Simulation summary

Q: What does PET-MAD-S 1.6 (machine-learned potential) give for the (11-20) trigonal MgHgSeTe surface [P3m1, No. 156] (6.7 Å thin film)?
A: The surface energy σ is 0.28 J/m².

Task: estimate the PBE result for a neutral missing Si atom (VSi) (next to 2 Si, 4 Ti and 3 Zr) in orthorhombic ZrTiSi2 [Pmn21, No. 31] (32-atom supercell).
Answer: near-Fermi-level density of states (DOS, window half-width ≈ 0.4 eV) 0.516 states/eV per atom